First-principles data

crystal & symmetry & method & remark & result & experimental value \\
\hline
SrZnOSe & P63mc & HSE06 & - & electronic dielectric constant 4.59; index of refraction (n) 2.14; birefringence magnitude 0.213; normal-incidence reflectance below the band gap 0.132; electronic polarizability 10.7 Å³ per formula unit & - \\
La₄Zr₃O₁₂ & P1̄ & HSE06 & - & electronic dielectric constant 4.07; index of refraction (n) 2.02; birefringence magnitude 0.049; normal-incidence reflectance below the band gap 0.114; electronic polarizability 34.4 Å³ per formula unit & - \\
Ba₂Ca₂BiAsO & I4mm & HSE06 & - & electronic dielectric constant 7.82; index of refraction (n) 2.80; birefringence magnitude 0.248; normal-incidence reflectance below the band gap 0.224; electronic polarizability 33.5 Å³ per formula unit & - \\
SrGa2S4 & Cccm & r²SCAN & - & electronic dielectric constant 4.76; ionic dielectric constant ε_ion 4.03; index of refraction (n) 2.18; birefringence magnitude 0.234; normal-incidence reflectance below the band gap 0.138; electronic polarizability 22.2 Å³ per formula unit & - \\
Na₃AgO₂ & Ibam & r²SCAN & - & electronic dielectric constant 3.74; ionic dielectric constant ε_ion 3.18; index of refraction (n) 1.93; birefringence magnitude 0.126; normal-incidence reflectance below the band gap 0.101; electronic polarizability 9.87 Å³ per formula unit & - \\
AgIn₂SbTe₂ & I4̄m2 & HSE06 & - & electronic dielectric constant 10.4; index of refraction (n) 3.23; birefringence magnitude 0.041; normal-incidence reflectance below the band gap 0.278; electronic polarizability 36.8 Å³ per formula unit & - \\
Zn2GeF6 & P-31m & r²SCAN & has imaginary modes & electronic dielectric constant 2.88; index of refraction (n) 1.70; birefringence magnitude 0.000; normal-incidence reflectance below the band gap 0.067; electronic polarizability 10.6 Å³ per formula unit; max. polar LO freq. 458 cm^-1 & - \\
beta-K₂SO₄ & - & HSE06 & - & electronic dielectric constant 2.24; index of refraction (n) 1.50; birefringence magnitude 0.006; normal-incidence reflectance below the band gap 0.039; electronic polarizability 7.48 Å³ per formula unit & refractive index 1.494 (arcanite, at 589 nm), size of the birefringence 0.004 \\
SrS2 & I4/mcm & r²SCAN & - & electronic dielectric constant 4.94; ionic dielectric constant ε_ion 4.48; index of refraction (n) 2.22; birefringence magnitude 0.247; normal-incidence reflectance below the band gap 0.144; electronic polarizability 9.77 Å³ per formula unit & - \\
ScOF & P21/c & r²SCAN & - & electronic dielectric constant 3.31; ionic dielectric constant ε_ion 9.20; index of refraction (n) 1.82; birefringence magnitude 0.129; normal-incidence reflectance below the band gap 0.084; electronic polarizability 3.83 Å³ per formula unit & - \\
AgIn₂F₇ & R3̄m & r²SCAN & - & electronic dielectric constant 2.66; ionic dielectric constant ε_ion 6.62; index of refraction (n) 1.63; birefringence magnitude 0.000; normal-incidence reflectance below the band gap 0.058; electronic polarizability 11.3 Å³ per formula unit & - \\
MgNiF₆ & R3̄ & HSE06 & - & electronic dielectric constant 2.71; index of refraction (n) 1.65; birefringence magnitude 0.020; normal-incidence reflectance below the band gap 0.060; electronic polarizability 7.59 Å³ per formula unit & - \\
PrBS₃ & Pna2₁ & r²SCAN & - & electronic dielectric constant 6.08; ionic dielectric constant ε_ion 7.51; index of refraction (n) 2.47; birefringence magnitude 0.121; normal-incidence reflectance below the band gap 0.179; electronic polarizability 15.6 Å³ per formula unit & - \\
Ge3SiO8 & P3221 & HSE06 & - & electronic dielectric constant 2.69; index of refraction (n) 1.64; birefringence magnitude 0.021; normal-incidence reflectance below the band gap 0.059; electronic polarizability 13.7 Å³ per formula unit & - \\
pyrite-type MgTe₂ & Pa3̄ & r2SCAN and r2SCAN+rVV10 & - & electronic dielectric constant 8.76; ionic dielectric constant ε_ion 3.70; index of refraction (n) 2.96; birefringence magnitude 0.000; normal-incidence reflectance below the band gap 0.245; electronic polarizability 15.0 Å³ per formula unit & - \\
Yb₂RuH₆ & Fm3̄m & HSE06 & - & electronic dielectric constant 5.18; index of refraction (n) 2.28; birefringence magnitude 0.000; normal-incidence reflectance below the band gap 0.152; electronic polarizability 12.6 Å³ per formula unit & - \\
Ca₂BN₂F & Pnma & r²SCAN & - & electronic dielectric constant 3.47; ionic dielectric constant ε_ion 6.34; index of refraction (n) 1.86; birefringence magnitude 0.164; normal-incidence reflectance below the band gap 0.091; electronic polarizability 8.94 Å³ per formula unit & - \\
Zn3Ta2O8 & C2/c & r²SCAN & - & electronic dielectric constant 4.16; ionic dielectric constant ε_ion 9.74; index of refraction (n) 2.04; birefringence magnitude 0.071; normal-incidence reflectance below the band gap 0.117; electronic polarizability 19.5 Å³ per formula unit & - \\
Ca5ZnO6 & C2/m & HSE06 & - & electronic dielectric constant 3.53; index of refraction (n) 1.88; birefringence magnitude 0.005; normal-incidence reflectance below the band gap 0.093; electronic polarizability 17.1 Å³ per formula unit & - \\
Bi₂AsS₂ & C2/m & r2SCAN and r2SCAN+rVV10 & - & electronic dielectric constant 15.1; ionic dielectric constant ε_ion 26.2; index of refraction (n) 3.89; birefringence magnitude 0.288; normal-incidence reflectance below the band gap 0.349; electronic polarizability 25.3 Å³ per formula unit & - \\
Tl₂V₈O₂₁ & C2/m & r²SCAN & has imaginary modes & electronic dielectric constant 5.64; index of refraction (n) 2.37; birefringence magnitude 0.430; normal-incidence reflectance below the band gap 0.166; electronic polarizability 58.9 Å³ per formula unit; max. polar LO freq. 1081 cm^-1 & - \\
C₄H₁₂BKO₁₂Sr & P1 & r2SCAN and r2SCAN+rVV10 & - & electronic dielectric constant 2.43; ionic dielectric constant ε_ion 2.95; index of refraction (n) 1.56; birefringence magnitude 0.085; normal-incidence reflectance below the band gap 0.048; electronic polarizability 21.7 Å³ per formula unit & - \\
Ca₂MnO₄ & I4/mmm & r2SCAN+U and HSE06 & - & electronic dielectric constant 4.92; ionic dielectric constant ε_ion 18.1; index of refraction (n) 2.22; birefringence magnitude 0.039; normal-incidence reflectance below the band gap 0.143; electronic polarizability 10.9 Å³ per formula unit & - \\
PdPtF₆ & R3̄ & r2SCAN and HSE06 & - & electronic dielectric constant 3.28; ionic dielectric constant ε_ion 1.71; index of refraction (n) 1.81; birefringence magnitude 0.069; normal-incidence reflectance below the band gap 0.083; electronic polarizability 10.8 Å³ per formula unit & - \\